Computed values

Formula; Symmetry; Case; Method; Remark; Result
DyPtSb; I-4m2; +1% uniaxial strain along [001]; MACE-MPA-0 (machine-learned potential); -; "energy difference ΔE with respect to the unstrained lattice 0.890 meV per atom; applied uniaxial stress (σ > 0 for tension) 1.190 GPa"
triclinic C4H6Cl10Ge4; P-1, no. 2; -0.5% uniaxial strain along [010]; MACE-MPA-0+D3(BJ) (machine-learned potential); -; "energy difference ΔE with respect to the unstrained lattice -0.013 meV per atom; applied uniaxial stress (σ > 0 for tension) -0.007 GPa"
trigonal In5GaP6 (indium gallium phosphide); P3m1, no. 156; +2% biaxial strain in the (0001) plane, other dimensions held; GFN1-xTB (tight binding); -; "energy difference ΔE with respect to the unstrained lattice 9.532 meV per atom; avg. in-plane stress (+ = tension) 2.833 GPa"
TlSe-type In0.5Ga0.5Se; I4/mcm, no. 140; +2.4% biaxial strain in the (001) plane; PET-OMat-S (machine-learned potential); -; "energy difference ΔE with respect to the unstrained lattice 4.077 meV per atom; avg. in-plane stress (+ = tension) 0.965 GPa"
cubic Ca8Co intermetallic; Fm-3m, no. 225; -0.75% uniaxial strain along [110]; GAM; -; "energy difference ΔE with respect to the unstrained lattice -0.197 meV per atom; applied uniaxial stress (σ > 0 for tension) -0.243 GPa"
TaFeGa5; P4/mmm; -0.75% biaxial strain in the (001) plane; DFT (r2SCAN); -; "energy difference ΔE with respect to the unstrained lattice 0.929 meV per atom; avg. in-plane stress (+ = tension) -1.395 GPa"
sphalerite-type CdSe; -; +2.4% biaxial strain in the (110) plane, other dimensions held; bond-order (force field); -; "energy difference ΔE with respect to the unstrained lattice 11.46 meV per atom; avg. in-plane stress (+ = tension) 2.637 GPa"
tetragonal ordered Ga0.2In0.8As0.4Sb0.6; I-4m2, no. 119; +3% uniaxial strain along [100]; MACE-MPA-0 (machine-learned potential); -; "energy difference ΔE with respect to the unstrained lattice 4.797 meV per atom; applied uniaxial stress (σ > 0 for tension) 1.573 GPa"
Cs2InBiBr6; Fm-3m; +2% biaxial strain in the (001) plane; PET-OMat-S (machine-learned potential); -; "energy difference ΔE with respect to the unstrained lattice 3.334 meV per atom; avg. in-plane stress (+ = tension) 0.581 GPa"
cubic NbRuCo4 intermetallic; F-43m, no. 216; +1.5% biaxial strain in the (111) plane, other dimensions held; DFT (PBEsol); -; "energy difference ΔE with respect to the unstrained lattice 8.518 meV per atom; avg. in-plane stress (+ = tension) 7.926 GPa"
monoclinic Ni2AgCu2Al5 intermetallic; C2/m, no. 12; -1.2% biaxial strain in the (010) plane; DFT (r2SCAN); doubtful; energy difference ΔE with respect to the unstrained lattice 3.439 meV per atom
Fe3AlInSi3; P-1; +2% biaxial strain in the (001) plane; DFT (PBEsol); doubtful: two programs disagree under PBEsol; energy difference ΔE with respect to the unstrained lattice 10.08 meV per atom
monoclinic Lu2Br5 (lutetium bromide); P21/m, no. 11; +1.5% uniaxial strain along [010]; r²SCAN+D3(BJ); -; "energy difference ΔE with respect to the unstrained lattice 1.305 meV per atom; applied uniaxial stress (σ > 0 for tension) 0.932 GPa"
La4OsRhFe2Si8; Cm; +1% biaxial strain in the (001) plane; PET-OMat-S (machine-learned potential); -; "energy difference ΔE with respect to the unstrained lattice 2.479 meV per atom; avg. in-plane stress (+ = tension) 2.102 GPa"
rhombohedral BaZrN2 (barium zirconium nitride); R-3m, no. 166; +1.6% biaxial strain in the (10-10) plane; DFT (r2SCAN); -; "energy difference ΔE with respect to the unstrained lattice 8.113 meV per atom; avg. in-plane stress (+ = tension) 5.158 GPa"
SrCaMg2Ag4; Pmm2; +1.2% biaxial strain in the (010) plane; PET-MAD-S 1.6 (machine-learned potential); -; "energy difference ΔE with respect to the unstrained lattice 1.323 meV per atom; avg. in-plane stress (+ = tension) 0.731 GPa"